Simulation summary

When Zn₂Ir₃Sr₂ (C2/m) is calculated with r²SCAN, the magnitude of the spin contribution to the iridium magnetic moment in the presence of SOC is 0.22 μB.